r2SCAN+rVV10 predicts that Ni7Al [Fm-3m] has an average DOS within approximately ±0.4 eV of the Fermi level of 0.962 states/eV per atom, a DOS spin polarization near E_F of -61.06 % and a max. atomic spin moment m_s of 0.824 μB.

SCAN+rVV10 gives RhPdNi2Ge2 [P4mm] an average DOS within approximately ±0.4 eV of the Fermi level of 0.441 states/eV per atom.

HSE06 gives Ge substituting for Si (5-fold site) in La2AuCu4Si3 [C222] (1 in 9) an average DOS within approximately ±0.4 eV of the Fermi level of 0.318 states/eV per atom.

r2SCAN gives a neutral C vacancy (site 2 of 4) in Hf7TiC8 [P4/mmm] (32-atom cell) an average DOS within approximately ±0.4 eV of the Fermi level of 0.170 states/eV per atom.

vdW-DF-cx gives Ca4AuAg2 [R-3m] an average DOS within approximately ±0.4 eV of the Fermi level of 0.682 states/eV per atom.

HSE06+D3(BJ) gives Pd4Se7S [P3m1] an average DOS within approximately ±0.4 eV of the Fermi level of 0.284 states/eV per atom.

r2SCAN predicts that BaVO2H [Pmmm] has an average DOS within approximately ±0.4 eV of the Fermi level of 0.284 states/eV per atom, a DOS spin polarization near E_F of 99.01 % and a max. atomic spin moment m_s of 1.816 μB.

HSE06 predicts that a neutral V_Al center (next to 2 Cu and 6 Ru) in NbRu4CuAl4 [Amm2] (40-atom host supercell) has an average DOS within approximately ±0.4 eV of the Fermi level of 0.217 states/eV per atom.

HSE06 gives a neutral Ni-on-Ru antisite in RuPt2NiAl4 [I4/mmm] (32-atom cell) an average DOS within approximately ±0.4 eV of the Fermi level of 0.274 states/eV per atom.

HSE06 predicts that Zr6RuSi2 [P-62m] has an average DOS within approximately ±0.4 eV of the Fermi level of 0.786 states/eV per atom, a G_Hill of 58.09 GPa, a Hill-averaged Young's modulus of 151.8 GPa, a C11 of 212.9 GPa, a C12 of 80.96 GPa and a C13 of 107.5 GPa.

r2SCAN+SOC predicts that Ge substituting for Al in AuAl [P-6m2] (1 in 12) has an average DOS within approximately ±0.4 eV of the Fermi level of 0.268 states/eV per atom.

WC predicts that Nb13Pd3 [Amm2] has an average DOS within approximately ±0.4 eV of the Fermi level of 0.914 states/eV per atom.